DFT results

compound; system; functional; remark; result
amorphous Al2O3 with 7.2 OH per nm²; "reaction Mo(MeCp)(CO)2(NO) → Mo(MeCp)(CO)(NO)* + CO (Mo(MeCp)(CO)2(NO) = dicarbonyl(methylcyclopentadienyl)(nitrosyl)molybdenum) at a full inhibitor layer of bis(dimethylamino)dimethylsilane (bound by SiMe2(NMe2)2 + H* → SiC4H12N* + C2H7N; 1.8 per nm²), less one molecule per cell,, 1.11 nm² cell"; ωB97M-V//r²SCAN+rVV10; "not checked against measurements; an unconfirmed saddle; one patch of a glass that a learned potential made; the slab has a lower form"; "transition-state energy (relative to the separated reactants) -0.07 eV; activation barrier (from the adsorbed state) 1.18 eV; shift of the transition-state energy by the inhibitor (inhibited less uninhibited surface, each at its best site) 0.12 eV"
clean Ru(0001); "reaction [C4H7O]* + Ru(tmm)(CO)3 → [C4H7O]Ru(tmm)(CO)2* + CO (Ru(tmm)(CO)3 = tricarbonyl(trimethylenemethane)ruthenium) at a full inhibitor layer of butanal (bound by butanal → C4H7O* + ½ H2; 3.8 per nm²), 1.57 nm² supercell"; optB88-vdW//r²SCAN+rVV10; "not checked against measurements; from a constrained structure, not a true saddle"; "transition-state energy (relative to the separated reactants) 1.88 eV; activation barrier (from the adsorbed state) 2.62 eV"
a-Si3N4 surface bearing 4.3 NH2 groups and 4.3 NH groups per nm²; reaction N-H* + Mo(C6H6)2 → N-Mo(C6H6)(C6H6·H)*, 1.16 nm² supercell; ωB97M-V//r²SCAN+rVV10; "r2SCAN+rVV10 missed its lab check on barriers; a lower path may exist; a structure isn't fully relaxed; an approximate top, which may be no true saddle; its edge-sharing tetrahedra may be unusually reactive; one patch of a glass that a learned potential made; the slab has a lower form"; transition-state energy (relative to the separated reactants) 1.31 eV
a-HfO2 with an OH site density of 6.7 sites/nm²; "reaction O-H* + Hf(NMe2)4 → O-Hf(NMe2)3* + HNMe2 (Hf(NMe2)4 = tetrakis(dimethylamido)hafnium) at a full inhibitor layer of acetylacetone (enol) (bound by Hacac + OH* → C5H7O2* + H2O; 3.3 per nm²), 1.19 nm² supercell"; r²SCAN+rVV10; "not checked against measurements; a surface atom is drawn up, over an unknown barrier; from a constrained structure, not a true saddle; one patch of a glass that a learned potential made; the top may be a constrained point on the way into the layer; the true top may be higher"; "transition-state energy (relative to the separated reactants) 1.38 eV; activation barrier (from the adsorbed state) 2.12 eV; shift of the transition-state energy by the inhibitor (inhibited less uninhibited surface, each at its best site) 3.44 eV"
clean W(110); reaction MoOF4 → MoF4* + O*, 1.13 nm² supercell; rev-vdW-DF2//r²SCAN+rVV10; "r2SCAN+rVV10 missed its lab check on barriers; a higher saddle may lie on the way"; "transition-state energy (relative to the separated reactants) -3.59 eV; largest barrier from a minimum on the path itself 0.13 eV"
clean Cu(111); "reaction Hf(NMe2)4 → C8H23HfN4* + H* (by C-H scission; Hf(NMe2)4 = tetrakis(dimethylamido)hafnium) at a full inhibitor layer of trichloro(propyl)silane (bound by Si(nPr)Cl3 → SiC3H7Cl2* + Cl*; 2.0 per nm²), less one molecule per cell,, 1.48 nm² supercell"; rev-vdW-DF2//r²SCAN+rVV10; "not checked against measurements; the inhibitors move aside, over an unknown barrier"; "transition-state energy (relative to the separated reactants) -0.47 eV; activation barrier (from the adsorbed state) 0.64 eV; reaction energy (from the separated reactants to the adsorbed products) -0.98 eV"
a-SiO2 with an OH site density of 4.1 sites/nm²; "reaction Ru(tmm)(CO)3 → Ru(tmm)(CO)2* + CO (Ru(tmm)(CO)3 = tricarbonyl(trimethylenemethane)ruthenium) at a full inhibitor layer of 1,2,4-triazole (bound by triazole + OH* → C2H2N3* + H2O; 3.4 per nm²), less one molecule per cell,, 1.45 nm² supercell"; r²SCAN+rVV10; "not checked against measurements; one patch of a glass that a learned potential made; the slab has a lower form"; "transition-state energy (relative to the separated reactants) 1.35 eV; activation barrier (from the adsorbed state) 2.01 eV; shift of the transition-state energy by the inhibitor (inhibited less uninhibited surface, each at its best site) 0.31 eV; reaction energy (from the separated reactants to the adsorbed products) 1.06 eV; reaction energy (from the separated reactants to the separated products) 1.32 eV"
Si(111), with one H on each top Si atom; etch step (*Si)GeBr3 + Br(g) → *Si• + GeBr4(g) (Br• breaking the last Ge-Si back bond, from the Ge side), 1.15 nm² cell; rev-vdW-DF2//r²SCAN+rVV10; "r2SCAN+rVV10 missed its lab check on barriers; a barrierless path may exist; semilocal DFT tends to lower or remove radicals' barriers; the saddle covers only a later part of the step; without the halogen atom's spin-orbit coupling"; transition-state energy (relative to the separated reactants) -0.26 eV
GaN(0001) with co-adsorbed H on surrounding sites; reaction SiH2(g) + NH2* → NH(SiH3)* (insertion in a surface bond) at a surface Ga atom, 0.75 ML H coverage, H on an adjacent Ga, 1.05 nm² surface cell; ωB97M-V//r²SCAN+rVV10; "not checked against measurements; a higher saddle may lie on the way; a structure isn't fully relaxed; the surface rearranged as it relaxed"; transition-state energy (relative to the separated reactants) -0.26 eV
Si27C18O45H54 model of porous organosilicate glass (SiCOH) with two methyls for every three silicon atoms; reaction Si-O + H2 → Si-H + H-O of one molecule with one Si-O bond, 3-bond average, typical sites; rev-vdW-DF2 on r²SCAN+rVV10 geometries; "barely checked against measurements; the glass is a bond-switching model; probably about 0.2 eV too low, to judge by coupled cluster on molecules"; "transition-state energy (relative to the free gas and the empty glass) 2.63 eV; activation barrier (from the molecule's lowest state beside the bond) 2.72 eV"
TiN(100) (clean surface); "reaction Ru(PhEt)(Et-chd) → Ru(PhEt)* + Et-chd* (Ru(PhEt)(Et-chd) = (1-ethyl-1,4-cyclohexadiene)(ethylbenzene)ruthenium) at a full inhibitor layer of bis(dimethylamino)dimethylsilane (bound by SiMe2(NMe2)2 → SiC4H12N* + C2H6N*; 1.1 per nm²), less one molecule per cell,, 1.78 nm² supercell"; rev-vdW-DF2//r²SCAN+rVV10; "not checked against measurements; from a constrained structure, not a true saddle; its electronic state is in doubt"; "transition-state energy (relative to the separated reactants) -0.25 eV; activation barrier (from the adsorbed state) 0.73 eV; shift of the transition-state energy by the inhibitor (inhibited less uninhibited surface, each at its best site) -0.64 eV"
clean Mo(110); reaction Mo(CO)6 → Mo(CO)5* + CO*, 1.12 nm² supercell; rev-vdW-DF2//r²SCAN+rVV10; "r2SCAN+rVV10 missed its lab check on barriers; a higher saddle may lie on the way"; transition-state energy (relative to the separated reactants) -4.62 eV